[PET-MAD-S 1.6+D3(BJ) (machine-learned potential)] GaBNAs (space group P-6m2, #187) (remark: without LO-TO splitting): highest Γ-point phonon frequency = 917 1/cm
[PET-OMAD-S (machine-learned potential)] Al4P3As (space group I-42m) (remark: without LO-TO splitting): highest Γ-point phonon frequency = 426 1/cm
[PBE] Cu₂Al₃ (space group P-3m1, #164), biaxially strained by -0.8% in the (0001) plane (remark: without LO-TO splitting): highest Γ-point phonon frequency = 339 1/cm
[PBE] Ruddlesden-Popper Sr₂SnO₄ (space group I4/mmm, #139) (remark: without LO-TO splitting): highest Γ-point phonon frequency = 628 1/cm
[r²SCAN] NaAgO (space group F-43m) (remark: doubtful; without LO-TO splitting): highest Γ-point phonon frequency = 222 1/cm
[MACE-MPA-0 (machine-learned potential)] Co₂Pd₃Si₁₀ (space group I4/mmm, #139) (remark: without LO-TO splitting): highest Γ-point phonon frequency = 353 1/cm
[PET-MAD-S 1.6 (machine-learned potential)] CdZnS₂ (space group R3m, #160) (remark: without LO-TO splitting): highest Γ-point phonon frequency = 329 1/cm
[rev-vdW-DF2] SnSeTe (space group R3m, #160), at the lattice parameters of MoSeTe (remark: without LO-TO splitting): highest Γ-point phonon frequency = 163 1/cm